Calculated properties

Compound & System & Theory & Remark & Result \\
\hline
AlClI on Al-terminated θ-CuAl2(001) & - & rev-vdW-DF2 & - & adsorption-induced work function shift Δφ for a surface area of 1.46 nm² per adsorbate 0.56 eV; top harmonic vibrational frequency of the adsorbed species 484 cm^-1 \\
H2S adsorption complex on clean Ti(0001) & 0.84 intact molecules per nm² & r²SCAN+rVV10 & the slab's magnetism is unchecked; the slab's magnetism is probably much exaggerated; at best metastable, as a reacted form is lower in r2SCAN+rVV10 & adsorption-induced work function change -0.40 eV; adsorbate spin magnetic moment from Hirshfeld partitioning (absolute value) 0.13 Bohr magnetons \\